First-principles data

Calculations on a (11-20)-oriented surface of Ga2InPAs2 (P3m1, No. 156) (6.2 Å thick) with GGA-PBE yield an EA of 4.60 eV. Calculations on In4AlP2As3 (R3m) with GGA-PBE yield a theoretical gap between the highest occupied and lowest unoccupied levels of 0.045 eV. With GGA-PBEsol, we obtain for In4AsSb3 (P-43m) a density ρ of 5.652 g/cm³, a mean nearest-neighbor separation of 2.731 Å, a lattice parameter a of 6.417 Å and an In–neighbour distance averaged over the 4 closest atoms of 2.780 Å. With PET-OMat-S (machine-learned potential), we obtain for a neutral palladium-on-germanium antisite in NiPdGe (P4/nmm, No. 129) (24-atom simulation cell, with respect to the elemental phases) a defect formation energy of 2.12 eV. Calculations on a (110)-oriented surface of ScYN2 (P4/mmm, No. 123) (7.0 Å thick) with GGA-PBEsol yield a VBM depth below vacuum of 3.18 eV. With GGA-PBEsol, we obtain for a (111) slab of FeNi3 (thickness ~8 Å, Pd replacing the outermost Ni atoms) a work function φ of 5.25 eV. Calculations on Ba4S3O (Pm-3m, No. 221) with GGA-PBEsol (remark: doubtful: the cell and its end members may not have kept one structure) yield an energy of mixing ΔE_mix (reference states: BaO and BaS, both in space group Fm-3m) of 138.9 meV/atom. Calculations on a vanadium-for-tungsten substitution in WTiLi2O6 (R3, No. 146) (sublattice concentration 1/4) with WC (remark: doubtful) yield a net μ_spin per cell of 0.946 μB and a maximum atom-resolved spin moment of 0.135 μB. Calculations on a (010)-oriented surface of Zn2NCl (Pna21, No. 33) (7.3 Å thick) with GGA-PBEsol yield a VBM depth below vacuum of 6.28 eV. With GGA-PBEsol, we obtain for a (010)-oriented surface of TiHfSi2 (P21/m, No. 11) (5.5 Å thick) a work function φ of 4.01 eV. Calculations on the (11-20) surface of BaMgC2O6 (R-3m) (5.1 Å film) with GGA-PBE yield a mean nearest-neighbor separation of 1.501 Å, a geometric slab thickness excluding atomic radii of 4.522 Å and a min. internuclear distance of 1.260 Å. Calculations on the neutral zinc self-interstitial in ZnHg2TeS2 (Cm, No. 8) (30-atom simulation cell, with respect to the elemental phases) with revPBE+D3(BJ) (remark: doubtful: it includes the strain energy of another functional's geometry) yield a defect formation energy of 1.01 eV. With LDA, we obtain for a (11-20)-oriented surface of ZnMgSe2 (P3m1, No. 156) (8.2 Å thick) a theoretical band gap of 2.27 eV. With r²SCAN, we obtain for a (0001) slab of CuAg2 (~13 Å thick ({111} of the parent cubic lattice)) an electronic density of states near the Fermi level (within about 0.2 eV) of 0.267 states/eV per atom. With MACE-MPA-0 (machine-learned potential), we obtain for CsNbO3 (Pm-3m) a bulk modulus B of 161 GPa. Calculations on a tungsten-for-molybdenum substitution (site 4 of 4) in Mo4SeTe7 (P3m1, No. 156) (sublattice concentration 1/12) with rev-vdW-DF2 yield a theoretical largest spacing between adjacent energy levels near the Fermi level of 0.456 eV and a theoretical gap between the highest occupied and lowest unoccupied levels of 0.456 eV.